Computed values

Calculations on Mn3Pd3Ge2 (P-62m) with r2SCAN meta-GGA yield a density of 8.61 g cm⁻³, an E_hull (compound itself excluded from the hull) of 95 meV per atom, a crystal binding energy relative to isolated atoms of 4.06 eV atom⁻¹ and a density of states at the Fermi level of 0.33 per eV per atom.
With r2SCAN meta-GGA, we obtain for Al2Se4Zn (I-4) a magnetization M of 0.00 Bohr magnetons per atom.
With the RPA on formation and cohesion (on PBEsol's orbitals), we obtain for O4Sr2Zr (Cmce) an atomisation energy per atom within the random phase approximation (RPA) of 6.01 eV atom⁻¹.
Calculations on AcS3Y (Pnma) with HSE06 hybrid DFT yield a theoretical min. direct gap of 1.91 eV.